Calculated properties

## Sb2Se3 (space group Pnma, no. 62)
PBE+D3(BJ) results
E_form: -0.27 eV atom⁻¹
expt.: formation enthalpy -127.7 kJ/mol, or -0.2647 eV/atom (298 K)

## Fe-Pt-Pd compound Fe2PtPd (space group Cmcm, no. 63)
GGA-PBE results
density: 12.33 g cm⁻³
mean NN distance: 2.681 angstrom

## HfSi3C4 (space group P3m1, no. 156)
MACE-MPA-0 (machine-learned potential) results
softest optical mode frequency at q = 0 (negative if unstable): 66.64 cm^-1

## ordered ZnSe0.5Te0.5 (space group P-4m2, no. 115), -0.5% (100) biaxial strain
PBE0 results
calculated lowest direct band-gap energy E_dir: 2.636 eV
expt.: unstrained ZnSe0.5Te0.5 (alloy, F-43m): band gap 2.12 eV

## SnSi2O6 (space group C2, no. 5)
PET-OMAD-S (machine-learned potential) results
Voigt–Reuss–Hill shear modulus: 22.88 GPa
Young's modulus E in the Hill approximation: 53.82 GPa

## ordered Ge0.5Sn2.5N4 (space group F-43m, no. 216)
HSE06@PBE results
calculated lowest direct band-gap energy E_dir: 1.459 eV

## ordered Mg0.5Hg0.5O (space group P3m1, no. 156)
GGA-PBEsol results
density: 7.462 g cm⁻³
mean NN distance: 2.026 angstrom
lattice parameter along the a axis: 3.367 angstrom
unit-cell edge length c: 5.823 angstrom
average nearest-neighbor distance at the 4-coordinate O site: 2.119 angstrom

## Co-Rh-Al compound Co2RhAl3 (space group P4/mmm, no. 123)
GGA-PBE results
magnetization M: 0.06 Bohr magnetons per atom